Simulation summary

DFT (r2SCAN) gives Ca2PtGe2 (space group P4/mbm) a volume-specific absorption cross-section σ_abs/V of a small sphere in H₂O (400–700 nm) of 11 μm²/μm³ and a volume-specific absorption cross-section σ_abs/V of a small sphere in H₂O (700–1350 nm) of 4.0 μm²/μm³.
r2SCAN+rVV10 gives SrAs2 (space group Pnma) a volume-specific absorption cross-section σ_abs/V of a small sphere in H₂O (400–700 nm) of 6.8 μm²/μm³ and a volume-specific absorption cross-section σ_abs/V of a small sphere in H₂O (700–1350 nm) of 3.5 μm²/μm³.
DFT (r2SCAN) predicts that CaCo2B2N (space group I4/mmm) has a volume-specific absorption cross-section σ_abs/V of a small sphere in H₂O (400–700 nm) of 19 μm²/μm³ and a volume-specific absorption cross-section σ_abs/V of a small sphere in H₂O (700–1350 nm) of 5.5 μm²/μm³.
DFT (r2SCAN) gives Ta6C5 (space group C2/m) a volume-specific absorption cross-section σ_abs/V of a small sphere in H₂O (400–700 nm) of 14 μm²/μm³ and a volume-specific absorption cross-section σ_abs/V of a small sphere in H₂O (700–1350 nm) of 3.9 μm²/μm³.
DFT (r2SCAN) gives Zr2V3Ru (space group R-3m) a volume-specific absorption cross-section σ_abs/V of a small sphere in H₂O (400–700 nm) of 11 μm²/μm³ and a volume-specific absorption cross-section σ_abs/V of a small sphere in H₂O (700–1350 nm) of 2.8 μm²/μm³.
DFT (r2SCAN) predicts that LaCuAg (space group C2/m) has a volume-specific absorption cross-section σ_abs/V of a small sphere in H₂O (400–700 nm) of 24 μm²/μm³ and a volume-specific absorption cross-section σ_abs/V of a small sphere in H₂O (700–1350 nm) of 5.9 μm²/μm³.
DFT (r2SCAN) gives Zr2RhZn (space group P4/mmm) a volume-specific absorption cross-section σ_abs/V of a small sphere in H₂O (400–700 nm) of 18 μm²/μm³ and a volume-specific absorption cross-section σ_abs/V of a small sphere in H₂O (700–1350 nm) of 5.2 μm²/μm³.
DFT (r2SCAN) predicts that Sc3Au2Zn2 (space group Cmmm) has a volume-specific absorption cross-section σ_abs/V of a small sphere in H₂O (400–700 nm) of 28 μm²/μm³ and a volume-specific absorption cross-section σ_abs/V of a small sphere in H₂O (700–1350 nm) of 6.0 μm²/μm³.
DFT (r2SCAN) gives ErPtBi (space group F-43m) a volume-specific absorption cross-section σ_abs/V of a small sphere in H₂O (400–700 nm) of 10 μm²/μm³ and a volume-specific absorption cross-section σ_abs/V of a small sphere in H₂O (700–1350 nm) of 2.5 μm²/μm³.
DFT (r2SCAN) predicts that PdGeSe (space group Pca2_1) has a volume-specific absorption cross-section σ_abs/V of a small sphere in H₂O (400–700 nm) of 9.6 μm²/μm³ and a volume-specific absorption cross-section σ_abs/V of a small sphere in H₂O (700–1350 nm) of 2.3 μm²/μm³.
DFT (r2SCAN) predicts that Li2Ag2Al (space group C2/m) has a volume-specific absorption cross-section σ_abs/V of a small sphere in H₂O (400–700 nm) of 48 μm²/μm³ and a volume-specific absorption cross-section σ_abs/V of a small sphere in H₂O (700–1350 nm) of 2.8 μm²/μm³.
DFT (r2SCAN) predicts that CaYPt4 (space group F-43m) has a volume-specific absorption cross-section σ_abs/V of a small sphere in H₂O (400–700 nm) of 14 μm²/μm³ and a volume-specific absorption cross-section σ_abs/V of a small sphere in H₂O (700–1350 nm) of 5.8 μm²/μm³.
DFT (r2SCAN) gives LaNi4Pt (space group Cmmm) a volume-specific absorption cross-section σ_abs/V of a small sphere in H₂O (400–700 nm) of 15 μm²/μm³ and a volume-specific absorption cross-section σ_abs/V of a small sphere in H₂O (700–1350 nm) of 4.0 μm²/μm³.
DFT (r2SCAN) predicts that ZrTi2ZnN (space group P4/mmm) has a volume-specific absorption cross-section σ_abs/V of a small sphere in H₂O (400–700 nm) of 13 μm²/μm³ and a volume-specific absorption cross-section σ_abs/V of a small sphere in H₂O (700–1350 nm) of 4.7 μm²/μm³.
DFT (r2SCAN) predicts that La2Rh4SnP3 (space group P-4m2) has a volume-specific absorption cross-section σ_abs/V of a small sphere in H₂O (400–700 nm) of 17 μm²/μm³ and a volume-specific absorption cross-section σ_abs/V of a small sphere in H₂O (700–1350 nm) of 6.4 μm²/μm³.
DFT (r2SCAN) gives Pt2TlSn (space group Pmmn) a volume-specific absorption cross-section σ_abs/V of a small sphere in H₂O (400–700 nm) of 18 μm²/μm³ and a volume-specific absorption cross-section σ_abs/V of a small sphere in H₂O (700–1350 nm) of 6.3 μm²/μm³.
DFT (r2SCAN) gives NiPd2Ag (space group P4/mmm) a volume-specific absorption cross-section σ_abs/V of a small sphere in H₂O (400–700 nm) of 19 μm²/μm³ and a volume-specific absorption cross-section σ_abs/V of a small sphere in H₂O (700–1350 nm) of 4.0 μm²/μm³.
DFT (r2SCAN) gives SrRu2Zn2B (space group P4/mmm) a volume-specific absorption cross-section σ_abs/V of a small sphere in H₂O (400–700 nm) of 17 μm²/μm³ and a volume-specific absorption cross-section σ_abs/V of a small sphere in H₂O (700–1350 nm) of 9.2 μm²/μm³.
DFT (r2SCAN) predicts that La3FeSn (space group Pm-3m) has a volume-specific absorption cross-section σ_abs/V of a small sphere in H₂O (400–700 nm) of 12 μm²/μm³ and a volume-specific absorption cross-section σ_abs/V of a small sphere in H₂O (700–1350 nm) of 5.3 μm²/μm³.
DFT (r2SCAN) predicts that SrAgGa2Sn (space group Imm2) has a volume-specific absorption cross-section σ_abs/V of a small sphere in H₂O (400–700 nm) of 13 μm²/μm³ and a volume-specific absorption cross-section σ_abs/V of a small sphere in H₂O (700–1350 nm) of 6.0 μm²/μm³.
DFT (r2SCAN) predicts that Mg15Zr (space group P-6m2) has a volume-specific absorption cross-section σ_abs/V of a small sphere in H₂O (400–700 nm) of 9.3 μm²/μm³ and a volume-specific absorption cross-section σ_abs/V of a small sphere in H₂O (700–1350 nm) of 2.2 μm²/μm³.
DFT (r2SCAN) predicts that La2IrZn3Ga4 (space group P-4m2) has a volume-specific absorption cross-section σ_abs/V of a small sphere in H₂O (400–700 nm) of 17 μm²/μm³ and a volume-specific absorption cross-section σ_abs/V of a small sphere in H₂O (700–1350 nm) of 5.3 μm²/μm³.
DFT (r2SCAN) gives Rh3PtSi2 (space group Pmc21) a volume-specific absorption cross-section σ_abs/V of a small sphere in H₂O (400–700 nm) of 15 μm²/μm³ and a volume-specific absorption cross-section σ_abs/V of a small sphere in H₂O (700–1350 nm) of 5.0 μm²/μm³.
DFT (r2SCAN) gives MgNi3Zn2 (space group P4/mmm) a volume-specific absorption cross-section σ_abs/V of a small sphere in H₂O (400–700 nm) of 25 μm²/μm³ and a volume-specific absorption cross-section σ_abs/V of a small sphere in H₂O (700–1350 nm) of 5.1 μm²/μm³.